Computed values

PET-MAD-S 1.6 (machine-learned potential) run on low quartz (O2Si) finished: lattice thermal conductivity (κxx + κyy + κzz)/3 at 300 K = 6.390 W m⁻¹ K⁻¹, phonon thermal conductivity perpendicular to the c-axis at 300 K = 4.699 W m⁻¹ K⁻¹, κL along the c axis at 300 K = 9.773 W m⁻¹ K⁻¹, average lattice thermal conductivity of the isotopically pure crystal at 300 K = 6.404 W m⁻¹ K⁻¹; vs observed: thermal conductivity = 8.8 W/(m K) (quartz, 283 K), thermal conductivity = 6.5 W/(m K) (low quartz, single crystal, in the basal plane, 298 K), thermal conductivity = 13 W/(m K) (quartz, single crystal, along c, approximate value)
DFT (PBEsol) run on Br2KNa in No. 123 finished: isotropic aggregate VS = 1.785 km/s, Debye temperature from elastic constants = 188.2 K